DFT results

At the r²SCAN with HSE06's shift level, melt-quenched amorphous Ge₀.₅Se₀.₃₁Te₀.₁₉ (remark: a learned potential made the glass; this method failed a lab check: Tauc gap, between like materials) shows a theoretical Tauc-plot optical bandgap of 0.619 eV. According to r²SCAN with HSE06's shift, melt-quenched amorphous Se₀.₅₅Ge₀.₂₄Te₀.₂₁ (remark: a learned potential made the glass; this method failed a lab check: Tauc gap, between like materials) has a theoretical Tauc-plot optical bandgap of 1.27 eV.